[HSE03] In3GaS4, sheet, -0.5% biaxial strain in its plane (remark: doubtful): CBM depth below vacuum = 4.12 eV
[r²SCAN+D4] CuGaSiO4 in Cc, +1% biaxial (001) strain at constant perpendicular cell length: electron band mass = 1.07 mₑ